r2SCAN gives UN in R$\bar{3}$m, no. 166 a net magnetic moment of 0.00 μB/atom.
r2SCAN+U gives GdVO$_3$ in Pnma, no. 62 a net magnetic moment of 1.00 μB/atom.
r2SCAN+rVV10 predicts that VW$_3$Se$_8$ in P$\bar{6}$m2, no. 187 has a net magnetic moment of 0.08 μB/atom.
r2SCAN+U predicts that BaMn(AsO$_4$)$_2$ in C2/m, no. 12 has a net magnetic moment of 0.00 μB/atom.
r2SCAN gives Cu3GeO2(PO4)2 in P21/m a net magnetic moment of 0.00 μB/atom.
r2SCAN+U gives SrMo$_3$O$_6$(PO$_4$)$_2$ in P2$_1$/m, no. 11 a net magnetic moment of 0.00 μB/atom.
r2SCAN predicts that AgCu$_2$SnF$_8$ in C2/m, no. 12 has a net magnetic moment of 0.08 μB/atom.
r2SCAN predicts that La$_4$FeOS$_6$ in Cm, no. 8 has a net magnetic moment of 0.00 μB/atom.
r2SCAN+U predicts that NiIr2F9 in P321 has a net magnetic moment of 0.08 μB/atom.
r2SCAN+U predicts that CaNiP2O7 in P-1 has a net magnetic moment of 0.00 μB/atom.
r2SCAN+U predicts that Na2UF6 in P-3 has a net magnetic moment of 0.00 μB/atom.
r2SCAN+U predicts that Sr$_2$FeO$_3$Cl in P4/nmm, no. 129 has a net magnetic moment of 0.00 μB/atom.